DFT results

[r²SCAN] rutile-type silicon dioxide, (110) facet, 15.0 Å film: ionization potential = 8.30 eV [experimental value: SiO2 (amorphous): ionisation energy = 9.4 eV]
[MS2] ordered AlAs₀.₅Sb₀.₅ [P3m1], (11-20) facet, 10.4 Å film: ionization potential = 5.23 eV
[DFT-LDA] BaCuFTe [P4/nmm], (100) facet, 6.5 Å film: ionization potential = 3.19 eV
[HSE06@PBE] wurtzite magnesium telluride, (11-20) facet, 6.8 Å film: ionization potential = 6.27 eV